Relaxed structures from a DFT study of As on O's site at the perfect basal screw dislocation in ZnO (P63mc)

They can include metastable forms and reference structures, such as a clean host or a free molecule. Learned potentials proposed many of the starting structures, and made any amorphous part.

The defect in the perfect supercell (AsO287Zn288, charge -1), relaxed in r2SCAN:
576
Lattice="16.8108 -15.6338 0 16.8108 15.6338 0 0 0 12.941" pbc="T T T"
O 18.575 -13.532 0
Zn 14.921 -13.02 0
O 20.544 -11.121 0
O 14.922 -11.04 0
Zn 18.689 -10.48 0
Zn 13.054 -10.423 0
O 18.677 -8.479 0
O 13.056 -8.445 0
O 24.299 -8.43 0
Zn 20.544 -7.854 0
Zn 9.327 -7.82 0
Zn 14.925 -7.82 0
O 20.544 -5.868 0
O 9.33 -5.846 0
O 14.929 -5.842 0
O 26.161 -5.84 0
Zn 7.455 -5.208 0
Zn 13.061 -5.217 0
Zn 18.678 -5.238 0
Zn 24.286 -5.236 0
O 18.679 -3.258 0
O 24.284 -3.254 0
O 7.447 -3.234 0
O 13.069 -3.24 0
O 29.887 -3.238 0.001
Zn 3.735 -2.943 0
Zn 9.308 -2.6 0
Zn 14.937 -2.625 0
Zn 20.546 -2.634 0
Zn 26.152 -2.624 0
As 3.725 -0.65 -0.001
O 20.546 -0.655 0
O 9.341 -0.623 0
O 14.948 -0.646 0
O 26.139 -0.645 0
O 31.701 -0.624 0
Zn 7.437 -0.012 0
Zn 13.081 -0.014 0
Zn 18.679 -0.028 0
Zn 24.273 -0.024 0
Zn 29.842 0.001 0
Zn 1.572 0.112 0.002
O 18.68 1.95 0
O 7.49 1.982 0
O 13.084 1.965 0
O 24.275 1.954 0
O 29.861 1.979 0
Zn 3.731 2.457 -0.001
Zn 9.355 2.596 -0.001
Zn 14.95 2.584 0
Zn 20.546 2.576 0
Zn 26.143 2.585 0
O 9.36 4.58 0
O 14.948 4.56 0
O 20.547 4.553 0
O 26.149 4.56 0
Zn 7.497 5.226 0
Zn 13.086 5.203 0
Zn 18.677 5.176 0
Zn 24.279 5.171 0
O 24.286 7.141 0
O 13.085 7.18 0
O 18.671 7.152 0
Zn 9.355 7.817 0
Zn 14.954 7.809 0
Zn 20.547 7.757 0
O 20.547 9.732 0
O 14.956 9.783 0
Zn 18.643 10.29 0
Zn 13.093 10.419 0
O 18.598 12.234 0
Zn 14.952 13.028 0.001
O 15.831 -13.638 1.629
O 12.126 -11.053 1.619
O 17.721 -11.015 1.637
Zn 21.477 -10.477 1.602
Zn 15.854 -10.417 1.619
O 10.259 -8.454 1.618
O 21.483 -8.476 1.615
O 15.86 -8.438 1.617
Zn 12.124 -7.82 1.618
Zn 17.739 -7.843 1.608
Zn 23.345 -7.84 1.619
O 6.57 -5.904 1.618
O 17.738 -5.858 1.615
O 23.35 -5.856 1.618
O 12.128 -5.843 1.618
Zn 10.257 -5.212 1.616
Zn 15.871 -5.23 1.617
Zn 21.481 -5.238 1.614
Zn 27.098 -5.218 1.618
O 15.874 -3.25 1.617
O 21.481 -3.257 1.617
O 10.263 -3.236 1.611
O 27.088 -3.241 1.619
Zn 6.496 -2.592 1.621
Zn 12.128 -2.613 1.616
Zn 17.743 -2.632 1.617
Zn 23.349 -2.631 1.617
Zn 28.959 -2.613 1.619
O 17.747 -0.653 1.616
O 23.343 -0.652 1.617
O 12.151 -0.636 1.616
O 28.928 -0.635 1.624
Zn 10.277 -0.007 1.61
Zn 15.881 -0.023 1.616
Zn 21.477 -0.029 1.617
Zn 27.064 -0.015 1.62
Zn 32.576 0.016 1.65
O 21.477 1.949 1.617
O 10.29 1.976 1.619
O 15.881 1.955 1.617
O 27.07 1.962 1.619
Zn 6.593 2.642 1.623
Zn 12.155 2.598 1.617
Zn 17.748 2.577 1.617
Zn 23.344 2.577 1.619
Zn 28.934 2.603 1.62
O 6.568 4.621 1.619
O 12.156 4.576 1.619
O 17.746 4.553 1.618
O 23.347 4.553 1.621
Zn 10.29 5.209 1.616
Zn 15.878 5.186 1.618
Zn 21.479 5.176 1.621
Zn 27.069 5.204 1.618
O 10.288 7.188 1.617
O 15.87 7.159 1.619
O 21.482 7.151 1.625
Zn 12.156 7.813 1.618
Zn 17.742 7.766 1.633
Zn 23.36 7.765 1.619
O 17.733 9.731 1.65
O 12.153 9.789 1.617
Zn 15.89 10.423 1.62
O 15.872 12.393 1.62
Zn 17.763 13.043 1.583
Zn 17.703 -12.995 1.657
O 4.709 -3.401 1.684
O 0.786 -0.624 1.68
O 6.665 -0.625 1.702
O 4.724 2.102 1.697
Zn 21.498 10.289 1.65
Zn 4.818 0.113 1.853
O 18.671 -13.652 3.239
O 14.922 -11.044 3.241
Zn 13.056 -10.424 3.238
Zn 18.667 -10.41 3.247
O 13.06 -8.446 3.235
O 18.672 -8.432 3.239
O 24.296 -8.434 3.24
Zn 9.328 -7.821 3.237
Zn 14.93 -7.823 3.238
Zn 20.55 -7.842 3.226
O 20.546 -5.857 3.233
O 9.335 -5.848 3.237
O 14.932 -5.845 3.236
O 26.161 -5.842 3.235
Zn 7.463 -5.211 3.232
Zn 13.063 -5.219 3.234
Zn 18.677 -5.239 3.231
Zn 24.288 -5.229 3.232
O 18.677 -3.258 3.233
O 7.474 -3.241 3.238
O 13.069 -3.242 3.232
O 24.285 -3.25 3.234
O 29.886 -3.24 3.238
Zn 3.758 -2.593 3.202
Zn 9.333 -2.611 3.236
Zn 14.937 -2.623 3.233
Zn 20.545 -2.634 3.233
Zn 26.153 -2.622 3.237
O 20.545 -0.655 3.233
O 14.951 -0.645 3.233
O 26.139 -0.644 3.239
Zn 1.887 -0.014 3.197
Zn 13.084 -0.012 3.229
Zn 18.679 -0.027 3.233
Zn 24.273 -0.024 3.236
O 13.087 1.967 3.234
O 18.679 1.951 3.235
O 24.275 1.954 3.237
O 29.857 1.978 3.241
Zn 9.375 2.615 3.241
Zn 14.954 2.589 3.236
Zn 20.547 2.575 3.236
Zn 26.14 2.589 3.236
O 9.361 4.593 3.239
O 14.952 4.565 3.24
O 20.548 4.55 3.239
O 26.144 4.566 3.236
Zn 7.49 5.221 3.242
Zn 13.089 5.207 3.234
Zn 18.678 5.17 3.241
Zn 24.276 5.185 3.241
O 18.674 7.14 3.247
O 13.086 7.183 3.236
O 24.282 7.157 3.247
Zn 9.354 7.814 3.234
Zn 14.955 7.813 3.236
O 14.95 9.787 3.239
Zn 13.087 10.419 3.236
Zn 18.686 10.428 3.23
O 18.689 12.401 3.218
Zn 14.95 13.025 3.236
Zn 14.912 -13.022 3.252
O 20.535 -11.012 3.253
O 9.41 -0.635 3.259
O 31.692 -0.635 3.274
Zn 7.562 0.019 3.297
Zn 29.841 -0.001 3.251
O 7.511 1.999 3.255
Zn 3.714 2.642 3.272
Zn 20.539 7.765 3.25
O 20.53 9.73 3.265
O 3.75 -0.625 3.363
Zn 21.48 -5.233 4.85
Zn 6.533 -2.605 4.849
Zn 17.743 -2.631 4.849
O 17.75 -0.652 4.85
O 0.933 -0.618 4.847
Zn 15.885 -0.021 4.848
Zn 21.475 10.423 4.849
Zn 17.765 13.039 4.838
O 15.862 -13.656 4.854
Zn 17.735 -13.041 4.855
O 12.125 -11.054 4.856
O 17.732 -11.055 4.858
Zn 15.867 -10.429 4.855
Zn 21.49 -10.411 4.857
O 10.263 -8.453 4.854
O 15.867 -8.449 4.854
O 21.487 -8.432 4.856
Zn 12.128 -7.822 4.854
Zn 17.735 -7.822 4.855
Zn 23.356 -7.819 4.855
O 6.534 -5.853 4.851
O 12.133 -5.845 4.854
O 17.737 -5.843 4.854
O 23.353 -5.84 4.853
Zn 10.263 -5.215 4.854
Zn 15.868 -5.223 4.852
Zn 27.095 -5.219 4.853
O 21.479 -3.253 4.852
O 4.672 -3.242 4.854
O 10.276 -3.24 4.855
O 15.874 -3.246 4.851
O 27.088 -3.243 4.855
Zn 12.141 -2.616 4.854
Zn 23.348 -2.63 4.851
Zn 28.958 -2.614 4.856
O 23.34 -0.652 4.852
O 6.57 -0.622 4.873
O 12.18 -0.639 4.859
O 28.925 -0.637 4.869
Zn 4.706 0.024 4.918
Zn 10.323 0.004 4.867
Zn 21.474 -0.03 4.852
Zn 27.065 -0.012 4.859
Zn 32.692 -0.007 4.851
O 21.476 1.948 4.853
O 4.686 2.004 4.871
O 10.302 1.982 4.86
O 15.884 1.957 4.852
O 27.068 1.966 4.856
Zn 6.55 2.621 4.855
Zn 12.167 2.605 4.854
Zn 17.75 2.579 4.855
Zn 23.342 2.579 4.854
Zn 28.932 2.602 4.861
O 6.549 4.601 4.856
O 12.159 4.583 4.855
O 17.746 4.554 4.859
O 23.344 4.554 4.856
Zn 10.294 5.215 4.855
Zn 15.887 5.203 4.853
Zn 21.478 5.182 4.858
Zn 27.069 5.205 4.854
O 10.289 7.192 4.854
O 15.886 7.178 4.853
O 21.484 7.154 4.864
Zn 12.158 7.816 4.854
Zn 17.754 7.815 4.854
Zn 23.342 7.808 4.853
O 12.152 9.792 4.855
O 17.753 9.788 4.854
Zn 15.891 10.426 4.852
O 15.889 12.401 4.852
O 18.677 -13.653 6.471
Zn 14.931 -13.036 6.471
O 14.928 -11.054 6.471
O 20.544 -11.031 6.47
Zn 13.063 -10.428 6.47
Zn 18.671 -10.427 6.471
O 13.064 -8.449 6.47
O 18.672 -8.446 6.47
O 24.296 -8.438 6.471
Zn 9.327 -7.821 6.47
Zn 14.932 -7.826 6.47
Zn 20.541 -7.823 6.471
O 9.329 -5.846 6.471
O 14.935 -5.848 6.471
O 20.543 -5.843 6.471
O 26.158 -5.841 6.471
Zn 7.458 -5.211 6.471
Zn 13.067 -5.221 6.471
Zn 18.674 -5.225 6.471
Zn 24.289 -5.222 6.471
O 7.473 -3.236 6.471
O 13.077 -3.245 6.471
O 18.676 -3.247 6.471
O 24.283 -3.245 6.471
O 29.898 -3.236 6.471
Zn 3.74 -2.609 6.471
Zn 9.338 -2.61 6.471
Zn 14.943 -2.622 6.471
Zn 20.547 -2.633 6.471
Zn 26.152 -2.621 6.471
O 20.545 -0.655 6.471
O 3.728 -0.636 6.471
O 9.376 -0.63 6.47
O 14.966 -0.645 6.47
O 26.131 -0.645 6.471
O 31.749 -0.627 6.471
Zn 1.866 -0.008 6.471
Zn 7.516 0.012 6.47
Zn 13.107 -0.006 6.47
Zn 18.677 -0.032 6.47
Zn 24.267 -0.024 6.471
Zn 29.885 -0.009 6.471
O 18.679 1.946 6.47
O 7.495 1.992 6.47
O 13.097 1.972 6.47
O 24.272 1.953 6.47
O 29.872 1.972 6.471
Zn 3.727 2.624 6.47
Zn 9.359 2.613 6.47
Zn 14.962 2.597 6.47
Zn 20.544 2.576 6.47
Zn 26.134 2.595 6.471
O 9.357 4.592 6.47
O 14.956 4.573 6.47
O 20.541 4.55 6.47
O 26.139 4.571 6.47
Zn 7.488 5.217 6.47
Zn 13.094 5.211 6.47
Zn 18.68 5.198 6.47
Zn 24.272 5.2 6.47
O 13.091 7.187 6.471
O 18.682 7.172 6.471
O 24.276 7.173 6.47
Zn 9.353 7.815 6.471
Zn 14.959 7.817 6.471
Zn 20.549 7.811 6.471
O 14.956 9.792 6.471
O 20.548 9.782 6.471
Zn 13.091 10.421 6.471
Zn 18.685 10.428 6.471
O 18.677 12.402 6.471
Zn 14.961 13.029 6.471
Zn 4.706 0.024 8.023
O 15.862 -13.656 8.088
Zn 17.735 -13.041 8.086
O 12.125 -11.054 8.085
O 17.732 -11.055 8.083
Zn 15.867 -10.429 8.086
Zn 21.49 -10.411 8.083
O 10.263 -8.453 8.086
O 15.867 -8.449 8.087
O 21.487 -8.432 8.085
Zn 12.128 -7.822 8.086
Zn 17.735 -7.822 8.086
Zn 23.356 -7.819 8.086
O 6.534 -5.853 8.09
O 12.133 -5.845 8.087
O 17.737 -5.844 8.087
O 23.353 -5.84 8.088
Zn 10.263 -5.215 8.087
Zn 15.868 -5.224 8.089
Zn 21.48 -5.233 8.092
Zn 27.095 -5.219 8.088
O 21.479 -3.253 8.09
O 4.672 -3.242 8.088
O 10.276 -3.24 8.086
O 15.874 -3.246 8.091
O 27.088 -3.242 8.087
Zn 6.533 -2.605 8.092
Zn 12.141 -2.616 8.088
Zn 17.743 -2.631 8.092
Zn 23.348 -2.63 8.09
Zn 28.958 -2.614 8.086
O 17.75 -0.652 8.091
O 23.34 -0.652 8.09
O 0.933 -0.618 8.096
O 6.571 -0.622 8.067
O 12.18 -0.639 8.082
O 28.926 -0.637 8.073
Zn 10.323 0.004 8.073
Zn 15.885 -0.021 8.093
Zn 21.474 -0.03 8.089
Zn 27.065 -0.012 8.082
Zn 32.692 -0.007 8.091
O 21.476 1.948 8.087
O 4.686 2.004 8.069
O 10.303 1.982 8.08
O 15.884 1.957 8.088
O 27.068 1.966 8.085
Zn 6.551 2.621 8.085
Zn 12.167 2.606 8.086
Zn 17.75 2.579 8.085
Zn 23.342 2.579 8.087
Zn 28.932 2.602 8.081
O 6.549 4.601 8.085
O 12.16 4.583 8.086
O 17.746 4.554 8.082
O 23.344 4.554 8.084
Zn 10.294 5.215 8.086
Zn 15.887 5.203 8.088
Zn 21.479 5.182 8.082
Zn 27.069 5.205 8.087
O 10.289 7.192 8.088
O 15.886 7.178 8.088
O 21.484 7.153 8.078
Zn 12.158 7.816 8.088
Zn 17.754 7.815 8.088
Zn 23.342 7.808 8.087
O 12.152 9.792 8.087
O 17.753 9.788 8.088
Zn 15.891 10.426 8.09
Zn 21.475 10.423 8.092
O 15.889 12.401 8.09
Zn 17.765 13.039 8.104
O 3.751 -0.625 9.578
Zn 7.563 0.02 9.643
O 18.671 -13.652 9.702
Zn 14.913 -13.022 9.69
O 14.922 -11.044 9.7
O 20.535 -11.012 9.688
Zn 13.056 -10.424 9.703
Zn 18.667 -10.41 9.694
O 13.06 -8.446 9.705
O 18.672 -8.432 9.701
O 24.296 -8.434 9.701
Zn 9.328 -7.821 9.703
Zn 14.93 -7.823 9.703
Zn 20.55 -7.842 9.715
O 20.546 -5.857 9.709
O 9.335 -5.848 9.704
O 14.932 -5.845 9.705
O 26.161 -5.842 9.707
Zn 7.463 -5.211 9.709
Zn 13.063 -5.219 9.707
Zn 18.677 -5.239 9.71
Zn 24.288 -5.229 9.71
O 18.677 -3.258 9.708
O 7.475 -3.241 9.703
O 13.069 -3.242 9.71
O 24.285 -3.25 9.707
O 29.886 -3.24 9.704
Zn 3.758 -2.592 9.739
Zn 9.333 -2.611 9.706
Zn 14.937 -2.623 9.709
Zn 20.545 -2.634 9.708
Zn 26.153 -2.622 9.705
O 20.545 -0.655 9.708
O 9.411 -0.635 9.682
O 14.951 -0.645 9.708
O 26.139 -0.644 9.702
O 31.692 -0.634 9.668
Zn 1.888 -0.014 9.745
Zn 13.084 -0.012 9.712
Zn 18.679 -0.027 9.708
Zn 24.273 -0.024 9.705
Zn 29.842 -0.001 9.691
O 7.511 1.999 9.685
O 13.087 1.967 9.706
O 18.679 1.951 9.705
O 24.275 1.954 9.704
O 29.857 1.978 9.7
Zn 3.714 2.642 9.669
Zn 9.375 2.615 9.698
Zn 14.954 2.589 9.704
Zn 20.547 2.575 9.704
Zn 26.14 2.589 9.704
O 9.361 4.594 9.702
O 14.952 4.565 9.701
O 20.548 4.55 9.702
O 26.144 4.566 9.705
Zn 7.491 5.222 9.698
Zn 13.089 5.207 9.707
Zn 18.678 5.17 9.7
Zn 24.276 5.185 9.699
O 18.674 7.14 9.695
O 13.086 7.183 9.705
O 24.282 7.157 9.693
Zn 9.354 7.814 9.707
Zn 14.955 7.813 9.706
Zn 20.539 7.765 9.691
O 20.529 9.729 9.677
O 14.95 9.787 9.703
Zn 13.087 10.419 9.706
Zn 18.686 10.428 9.712
O 18.689 12.401 9.724
Zn 14.95 13.025 9.707
Zn 4.82 0.112 11.089
O 6.667 -0.625 11.238
O 4.725 2.102 11.244
O 15.831 -13.638 11.312
Zn 17.703 -12.995 11.284
O 12.126 -11.053 11.322
O 17.721 -11.016 11.304
Zn 21.477 -10.477 11.339
Zn 15.854 -10.417 11.322
O 10.259 -8.454 11.322
O 21.483 -8.476 11.326
O 15.86 -8.438 11.323
Zn 12.124 -7.82 11.322
Zn 17.74 -7.843 11.333
Zn 23.345 -7.84 11.323
O 6.571 -5.904 11.323
O 17.738 -5.858 11.327
O 23.35 -5.856 11.323
O 12.128 -5.843 11.323
Zn 10.257 -5.212 11.325
Zn 15.871 -5.23 11.324
Zn 21.481 -5.238 11.327
Zn 27.098 -5.218 11.324
O 4.709 -3.401 11.257
O 15.874 -3.25 11.325
O 21.481 -3.257 11.325
O 10.263 -3.236 11.33
O 27.088 -3.241 11.323
Zn 6.496 -2.592 11.319
Zn 12.128 -2.613 11.325
Zn 17.743 -2.632 11.325
Zn 23.349 -2.631 11.325
Zn 28.959 -2.613 11.323
O 17.747 -0.653 11.325
O 23.343 -0.652 11.324
O 0.788 -0.624 11.263
O 12.151 -0.635 11.325
O 28.928 -0.635 11.318
Zn 10.277 -0.007 11.331
Zn 15.881 -0.023 11.325
Zn 21.477 -0.029 11.324
Zn 27.064 -0.015 11.321
Zn 32.578 0.015 11.292
O 21.477 1.949 11.323
O 10.29 1.976 11.32
O 15.881 1.955 11.323
O 27.07 1.962 11.321
Zn 6.594 2.642 11.316
Zn 12.155 2.598 11.323
Zn 17.748 2.577 11.323
Zn 23.344 2.577 11.321
Zn 28.934 2.603 11.322
O 6.568 4.621 11.321
O 12.157 4.577 11.322
O 17.746 4.553 11.322
O 23.347 4.553 11.319
Zn 10.29 5.209 11.325
Zn 15.878 5.186 11.323
Zn 21.479 5.176 11.32
Zn 27.069 5.204 11.322
O 10.288 7.188 11.324
O 15.87 7.159 11.323
O 21.482 7.151 11.316
Zn 12.156 7.813 11.324
Zn 17.742 7.766 11.309
Zn 23.36 7.765 11.322
O 17.733 9.731 11.292
O 12.153 9.789 11.325
Zn 21.498 10.289 11.291
Zn 15.89 10.424 11.322
O 15.873 12.393 11.322
Zn 17.763 13.043 11.358
